Calculated properties

Ag5AuF4 (Cm)
functional: r2SCAN
E_above_hull: 36 meV atom⁻¹
cohesion energy: 3.05 eV/atom
ρ: 8.35 g cm⁻³
heat of formation with spin-orbit effects included: -0.914 eV/atom

La3Ga3Al2SnO14 (P321)
functional: r2SCAN
mean La on-site force constant: 171 N/m
mean Ga on-site force constant: 361 N/m
mean Al on-site force constant: 472 N/m
mean Sn on-site force constant: 458 N/m
mean O on-site force constant: 230 N/m

Zn2BeO3 (Imm2), electron transport
functional: r2SCAN with spin–orbit coupling
Seebeck coefficient at 900 K and a carrier concentration of 1e+18 cm⁻³: -490 uV/K
Seebeck coefficient at 900 K and a carrier concentration of 1e+19 cm⁻³: -295 uV/K
Seebeck coefficient at 900 K and a carrier concentration of 1e+20 cm⁻³: -124 uV/K

MgBeSn2As4 (I-4), hole-type charge carriers
functional: HSE06 with spin–orbit coupling
peak thermoelectric power factor per relaxation time at 300 K for a thermopower magnitude of 100 μV/K or more: 6.4 ×10¹⁰ W/(m K² s)
peak thermoelectric power factor per relaxation time at 600 K for a thermopower magnitude of 100 μV/K or more: 26 ×10¹⁰ W/(m K² s)